First-principles data

compound, case, theory, remark, formation energy relative to the H-passivated site (q = 0) [eV]
N DB with three Ga back bonds near the Si₃N₄/(11̄00) GaN interface, "0.8 Å within the GaN at interface 1, EF = VBM(GaN), H₂ molecule as reference", DFT (r2SCAN), one site in one model; the carrier is trapped on other atoms nearby; not checked against measurements, 2.23